When a (010) film of CaPtGa2 (about 10 Å thick, with Eu for the outermost Ca) is calculated with HSE06, the computed energy gap is 0.00 eV.
We ran HSE06 on the (0 0 1) facet of ScZrZn3 (Cmcm) (8.5 Å thick layer) (remark: doubtful: it includes the strain energy of another functional's geometry) and found that its E_surf is 1.65 J m-2.
We ran PBEsol on Ir substituting for Co in Ta2Co (I4/mcm) (1 in 8) and found that its density of states within about 0.4 eV of the Fermi energy is 0.906 states/eV per atom.
When the (0 0 1) facet of SrCrO4 (strontium chromate(VI)) (I4_1/a) (6.1 Å thick layer) is calculated with PBEsol, the CBM depth below vacuum is 4.44 eV.
When a neutral V_Te center (next to 2 Hf and 1 Ta) in Hf2TaSe3Te3 (Cm) (supercell size: 27 atoms) is calculated with r2SCAN+D3(BJ), the average outward displacement of the defect's nearest neighbors is 0.343 Å and the largest atomic shift in the host crystal is 0.464 Å.
We ran rVV10 on a neutral Te interstitial in Zr3TaSe7Te (Cm) (36-atom cell) and found that its density of states within about 0.4 eV of the Fermi energy is 0.313 states/eV per atom.
When the (100) surface of SrPd2P4 (I4/mmm) (13.8 Å film) is calculated with LDA, the density of states within about 0.2 eV of the Fermi energy is 0.128 states/eV per atom.
We ran LDA on a Mo_Ru center in B2 VRu (substituted fraction x = 1/16) and found that its density of states within about 0.4 eV of the Fermi energy is 1.415 states/eV per atom.